Simulation summary

w-AlN with 12.5% Zr and 4.17% compensating vacancies on the cation sublattice (no applied stress, one SQS realization with cell contents Al40Zr6N48) was studied in PBEsol (remark: not checked against measurements), where its a lattice parameter equals 3.192 Å and its c-axis lattice constant equals 4.961 Å.

Within transition-state theory on rev-vdW-DF2//r2SCAN+rVV10, the reaction O-HfCl3* + H2Se → O-HfCl2(SeH)* + HCl (co-reactant's ligand exchange; following O-H* + HfCl4 → O-HfCl3* + HCl; the grafted Hf is bonded to one O and one OH of the surface) on alpha-cristobalite SiO2 (101) surface, single silanol coverage 4.9 /nm² (1.63 nm² simulation cell) (remark: r2SCAN+rVV10 missed its lab check on barriers; a lower path may exist; the products lie above the transition state) is found to have a log10 of the reaction rate per free site in s⁻¹ from the gas at 1 Torr and 100 °C of -4.7, a log10 of the reaction rate per free site in s⁻¹ from the gas at 1 Torr and 200 °C of -3.4, a log10 of the reaction rate per free site in s⁻¹ from the gas at 1 Torr and 300 °C of -2.6, a log10 of the reaction rate per free site in s⁻¹ from the gas at 1 Torr and 400 °C of -1.9, a log10[k(100 °C)/s⁻¹], starting from the adsorbed state of 1.1 and a log10[k(200 °C)/s⁻¹], starting from the adsorbed state of 3.4.